First-principles data

Within PET-MAD-S 1.6 (machine-learned potential), KSrRhF6 (No. 149) is found to have a B0 of 54 GPa.

Within PBEsol, TaAl2W3 (No. 123) is found to have a B0 of 223 GPa.

Within PBEsol, TaAgCo4 (No. 216) is found to have a B0 of 223 GPa.

Within r2SCAN, Cu (copper) is found to have a B0 of 161 GPa. In the lab, it shows a bulk modulus of 139 GPa (99.90% pure).